Q: What does DFT-r2SCAN give for O at the Σ17 (410)[001] symmetric tilt grain boundary in fcc Cu (one solute atom per 0.79 nm²) (remark: not checked against measurements)?
A: The ΔEFS, interstitial solute from bulk Cu to the cleaved surface, solute not relocated after cleavage (negative if bound) is -2.22 eV.